Calculations on 2H-silicon carbide (B4-type starting model) with DFT (PBE) yield an energy relative to the R3m structure of 3.28 meV/atom.